Simulation summary

r2SCAN+rVV10 gives ZrO$_{2}$:Ho (Pca2₁, 12.5% cation-site substitution, 3.12% of O sites vacant for charge balance) (fully relaxed, single Zr$_{28}$Ho$_{4}$O$_{62}$ SQS) (remark: a more distorted form of the stress-free polar phase is lower) a Z*(Ho), mean of 3.98 e, a Z*(Zr), mean of 5.30 e and a Z*(O), mean of -2.65 e.